## P63mc PbI2(0001) [4H polytype] on Pnma Sb2S3(100)
r²SCAN+rVV10 results
separation work: 0.179 J/m^2
shortest interatomic distance across the interface: 3.74 Å
interfacial dipole energy: -0.0716 eV

## germanium/Si1−xGex (x = 0.8125) heterostructure grown on Ge(110)
HSE06 + SOC results
CBM of Si0.1875Ge0.8125 relative to Ge: -0.0407 eV
VBM of Ge relative to Si0.1875Ge0.8125: 0.129 eV
computed band gap Eg of Ge: 0.716 eV
computed band gap Eg of Si0.1875Ge0.8125: 0.804 eV

## rhombohedral Pt3InSn (No. 166)
r²SCAN results
density ρ: 14.10 g/cm3
E_compound − E_competing phases: 3 meV atom⁻¹
E_coh: 5.09 eV per atom
N(EF): 0.15 per eV per atom

## Mn2FeB2 (Cmmm)
r²SCAN results
minimum coincidence cell area A_min on MgO(001) for misfit up to 2%: 71 Å²
misfit strain for the best simple lattice match to MgO(001): 3.5 %

## indium/boron phosphide (001) metal-semiconductor junction
r²SCAN results
specific interfacial energy: 0.933 J/m^2

## magnesium oxide (100) covered by LaRh(111), coincidence cell 2
r²SCAN+rVV10 results
remark: this method failed a lab check: work of separation
separation work: 0.713 J/m^2

## Fm-3m PbF2(110) on Fd-3m Ge(110), fit 2
r²SCAN+rVV10 with HSE06 band edges results
VBM of PbF2 relative to Ge: -3.72 eV
CBM of PbF2 relative to Ge: 1.04 eV

## zinc fluoride (100) on a Rb2PtS2(011) substrate
r²SCAN+rVV10 with HSE06 band edges results
VBM of ZnF2 relative to Rb2PtS2: -5.23 eV
CBM of ZnF2 relative to Rb2PtS2: -1.49 eV

## lutetium pyrosilicate (010) on an yttrium disilicate (010) substrate, coincidence cell 2
r²SCAN+rVV10 with HSE06 band edges results
VBM of Lu2Si2O7 relative to Y2Si2O7: -0.0953 eV
CBM of Lu2Si2O7 relative to Y2Si2O7: 0.0119 eV

## Ni2SiO4 spinel
r²SCAN results
E_f: -2.0 eV per atom
lab value: formation enthalpy = -328 kcal/mol (spinel, 298 K)

## P-6m2 WC(10-10) on Pnma SnSe(100)
r²SCAN+rVV10 results
shortest interatomic distance across the interface: 2.28 Å
interfacial dipole energy: 1.00 eV

## lithium antimonide (110) covered by trititanium aluminide (20-21)
r²SCAN+rVV10 results
remark: this method failed a lab check: work of separation
separation work: 2.08 J/m^2